Simulation summary

With PET-OMat-S (machine-learned potential), we obtain for a niobium dopant on a hafnium site (NbHf) in HfZrSe₂Te₂ (P3̄m1) (1-in-4 replacement) (remark: doubtful: it includes the strain energy of another functional's geometry) an energy of substitution of 1.25 eV.
Calculations on O substituting for B in Mo3B (Cmcm) (1 in 6) with DFT (PBE) yield an energy of substitution of -0.24 eV.
With MACE-MPA-0 (machine-learned potential), we obtain for a mercury dopant on an indium site (HgIn) in In₂GaAlO₆ (P6̄m2) (1-in-6 replacement) an energy of substitution of 4.19 eV.
Calculations on a carbon dopant on a boron site (CB) (site 1 of 2) in Rh₆B₂Sn₅ (P6̄2m) (1-in-4 replacement) with DFT (PBEsol) yield an energy of substitution of 1.65 eV.
With MACE-MPA-0 (machine-learned potential), we obtain for a germanium dopant on an arsenic site (GeAs) (site 4 of 6) in In₅AlAs₆ (P1) (1-in-12 replacement) an energy of substitution of 0.85 eV.
With PET-OMat-S (machine-learned potential), we obtain for a carbon dopant on a phosphorus site (CP) (next to 4 Ga) in Ga₃AlP₄ (P4̄m2) (1-in-16 replacement) an energy of substitution of 2.52 eV.
With DFT-LDA, we obtain for V substituting for Si in TaSiC2 (P3m1) (1 in 9) (remark: doubtful: it includes the strain energy of another functional's geometry) an energy of substitution of 0.08 eV.
With DFT (PBEsol), we obtain for a gallium dopant on a magnesium site (GaMg) in B4 magnesium monoxide (1-in-18 replacement) an energy of substitution of 3.05 eV.
Calculations on a tungsten dopant on a niobium site (WNb) (site 5 of 8) in Nb₂CN (Pm) (1-in-16 replacement) with r2SCAN meta-GGA (remark: doubtful: the cells may differ in a second way, such as a distortion that only some of them made, so their differences needn't come from the stated change) yield an energy of substitution of 1.91 eV.
With DFT (PBEsol), we obtain for a boron dopant on a silicon site (BSi) (next to 1 Ge and 3 Sn) in Sn₂GeSi (P3m1) (1-in-8 replacement) (remark: doubtful) an energy of substitution of 0.68 eV.
Calculations on Cl substituting for O (site 3 of 3) in TiRu3O8 (Cmmm) (1 in 16) with MACE-MPA-0 (machine-learned potential) yield an energy of substitution of 1.80 eV.
Calculations on a bismuth dopant on a molybdenum site (BiMo) (site 1 of 4) in Mo₄S₅Se₃ (P3m1) (1-in-12 replacement) with r2SCAN meta-GGA (remark: doubtful: it includes the strain energy of another functional's geometry) yield an energy of substitution of 5.65 eV.
With DFT (PBE), we obtain for Ga substituting for Si (site 8 of 8) in GeSi2 (Cm) (1 in 16) (remark: doubtful: it includes the strain energy of another functional's geometry) an energy of substitution of 0.47 eV.
With DFT (PBE), we obtain for an iodine dopant on a sulfur site (IS) (next to 6 Mg) in Cd₄Mg₂S₃Se₃ (P3̄m1) (1-in-9 replacement) (remark: doubtful) an energy of substitution of 0.66 eV.
With DFT (PBEsol), we obtain for a gold dopant on an iridium site (AuIr) (next to 2 Ir, 2 Ni and 6 Si) in Ir₂PtNiSi₄ (Pm) (1-in-8 replacement) an energy of substitution of 1.71 eV.
With DFT (PBEsol), we obtain for an antimony dopant on a magnesium site (SbMg) (site 2 of 2) in Mg₂Zn₃S₅ (R3m) (1-in-8 replacement) an energy of substitution of 4.59 eV.
Calculations on a silicon dopant on a gallium site (SiGa) (next to 4 As) in InGaPAs (P3m1) (1-in-9 replacement) with DFT (PBEsol) (remark: doubtful) yield an energy of substitution of 1.17 eV.
Calculations on Se substituting for Cl (site 1 of 2) in Rb4HCl3 (P4/mmm) (1 in 12) with SevenNet-l3i5 (machine-learned potential) yield an energy of substitution of 2.38 eV.
With vdW-DF-C09, we obtain for a lithium dopant on a zinc site (LiZn) in Mg₃Zn₂CdO₆ (P31m) (1-in-6 replacement) (remark: doubtful: it includes the strain energy of another functional's geometry) an energy of substitution of 1.04 eV.
With PBE+D3(BJ), we obtain for an antimony dopant on a selenium site (SbSe) in a sheet of germanium(II) selenide (in-plane biaxial strain ε = -1%, substitution fraction 1/16) (remark: doubtful: it includes the strain energy of another functional's geometry) an energy of substitution of 1.92 eV.
With DFT (PBEsol), we obtain for B substituting for C in a sheet of C (under +3.2% of biaxial strain in its plane, 1 in 32) an energy of substitution of 0.84 eV.
Calculations on Ge substituting for As (site 2 of 5) in Al6As5Sb (P3m1) (1 in 20) with MACE-MPA-0 (machine-learned potential) yield an energy of substitution of 1.43 eV.
Calculations on an aluminum dopant on a zinc site (AlZn) in indium gallium zinc oxide (R3m) (1-in-4 replacement) with DFT (PBEsol) yield an energy of substitution of -2.80 eV.
With rSCAN, we obtain for Hf substituting for Ta in TaNbP2 (P-6m2) (1 in 9) (remark: doubtful: it includes the strain energy of another functional's geometry) an energy of substitution of -0.25 eV.
Calculations on a mercury dopant on a cadmium site (HgCd) in cubic perovskite caesium cadmium fluoride (1-in-8 replacement) with rSCAN (remark: doubtful: it includes the strain energy of another functional's geometry) yield an energy of substitution of 2.63 eV.
Calculations on an iron dopant on a palladium site (FePd) in PtPdSi (F4̄3m) (1-in-8 replacement) with MACE-MPA-0 (machine-learned potential) yield an energy of substitution of 0.97 eV.
Calculations on a tantalum dopant on a titanium site (TaTi) in C54-titanium disilicide (1-in-12 replacement) with DFT (PBE) yield an energy of substitution of 0.17 eV.
With DFT (PBEsol), we obtain for a selenium dopant on a nitrogen site (SeN) in barium diazenide (C2/c) (1-in-16 replacement) an energy of substitution of 0.83 eV.
Calculations on a chlorine dopant on a tellurium site (ClTe) in Li₅GaN₂Te (P4/mmm) (1-in-4 replacement) with PBE+D3 (remark: doubtful: it includes the strain energy of another functional's geometry) yield an energy of substitution of -1.58 eV.
Calculations on an antimony dopant on a sulfur site (SbS) in a sheet of Pt₃SSe₅ (1-in-4 replacement) with DFT (PBEsol) yield an energy of substitution of 1.09 eV.
With DFT (PBE), we obtain for a gallium dopant on a nickel site (GaNi) (site 3 of 3) in Rb₄Pd₃Ni₃S₈ (C2) (1-in-6 replacement) (remark: doubtful) an energy of substitution of 0.87 eV.
With DFT-LDA, we obtain for a zinc dopant on a gallium site (ZnGa) in InGaSe₂ (P3̄m1) ((0001)-oriented, in-plane biaxial strain of -1.2%, 1 of 8 sites doped) (remark: doubtful: it includes the strain energy of another functional's geometry) an energy of substitution of 0.47 eV.